According to r2SCAN+D3(BJ)-ATM, the (110) surface plane of ScNbRuRh (F-43m, No. 216) (film thickness 6.7 Å) has a surface energy σ of 2.11 J/m2.